{"formula": "partially F-substituted Ge(100)-(2×1):H (one H per dimer atom, 0.8 H nm⁻² exchanged for F)", "case": "1.28 nm² surface cell", "xc": "r2SCAN+rVV10", "remark": "from a provisional projection", "mean F-Ge ICOHP (added F bonded to 1 Ge) [eV]": -6.66, "mean F-Ge bond order ICOBI (added F bonded to 1 Ge)": 0.65}